First-principles data

Within DFT (PBEsol), an isolated sheet of Bi3SbSeSTe4 is found to have a ⟨d_NN⟩ of 2.937 Å, a distance between the outermost atomic planes of 7.457 Å, a lattice constant a of 4.210 Å, a unit-cell edge length b of 7.310 Å, a mean interatomic distance between selenium and its 3 nearest neighbouring atoms of 3.068 Å and a mean interatomic distance between sulfur and its 3 nearest neighbouring atoms of 2.706 Å.
Within DFT (PBE), Al_Cd in rhombohedral CdZnTe2 (R3m) (x_Al = 25%) is found to have a calculated maximum bandgap in the neighbourhood of the Fermi energy of 0.704 eV and a calculated HOMO-LUMO energy gap ΔE_HL of 0.000 eV.
Within DFT (PBEsol), an isolated sheet of AlIn3Se4 is found to have an ionisation energy of 5.43 eV.
A neutral Si vacancy (site 1 of 2) in WSiC2 (P3m1) (32-atom cell) was studied in vdW-DF-C09, where its D(E) averaged from about 0.4 eV below to about 0.4 eV above E_F equals 0.390 states/eV per atom.
V_Li (q = 0) in rock salt LiF (calculated in a cell of 54 atoms) was studied in DFT (PBEsol), where its net spin magnetic moment per cell equals 1 μ_B and its maximum local spin moment equals 0.078 μ_B.
orthorhombic TiC2O6 (C222) was studied in DFT (PBEsol), where its highest phonon frequency at q = 0 for the cell used in the calculation equals 1228 cm⁻¹ and its harmonic average of the effective mass of holes over crystal directions equals 1.967 m₀.
tetragonal GaAlN2 (P-4m2) was studied in PET-OMat-S (machine-learned potential), where its average volume per atom equals 11.2 Å³ per atom.
Within r2SCAN meta-GGA, Mo2SiGe (P21) is found to have an E_f of -0.19 eV per atom.
the rhombohedral SrPbTe2 (11-20) surface (R-3m) (4.7 Å thick) was studied in DFT (PBE), where its CBM depth below vacuum equals 2.69 eV.
Cd2MgSeTe2 (P3m1) was studied in PET-OMAD-S (machine-learned potential), where its c44 equals 11.06 GPa and its highest phonon frequency at q = 0 for the cell used in the calculation equals 284.1 cm⁻¹.
Within TPSS, orthorhombic SrZrO3 (Pnma) is found to have a calculated E_g^dir of 3.885 eV.
hexagonal Sn3WS4Se4 (P-6m2) was studied in rVV10, where its calculated density equals 5.801 g/cm^3, its ⟨d_NN⟩ equals 2.684 Å, its lattice constant a equals 3.619 Å, its unit-cell edge length c equals 24.84 Å, its mean interatomic distance between tungsten and its 6 nearest neighbouring atoms equals 2.552 Å and its mean interatomic distance between tin and its 6 nearest neighbouring atoms equals 2.729 Å.
Within PET-OMAD-S (machine-learned potential), Sn_In in fluorite-type PtIn2 (1 of 16 replaced) is found to have a ΔE_sub of -0.19 eV.
Within DFT (PBEsol), V_Si (q = 0) (site 8 of 8) in monoclinic GeSi2 (Cm) (calculated in a cell of 36 atoms) (remark: doubtful) is found to have a net spin magnetic moment per cell of 0.250 μ_B and a maximum local spin moment of 0.026 μ_B.
Zr_Ta in tetragonal TaWMo (I4mm) (1 of 9 replaced) was studied in r²SCAN+SOC (remark: doubtful: it includes the strain energy of another functional's geometry), where its ΔE_sub equals 0.65 eV.
Within DFT (PBEsol), the orthorhombic WMoO4 (1 0 0) surface (Cmmm) (13.9 Å thick) is found to have a surface energy per unit area of 1.70 J/m².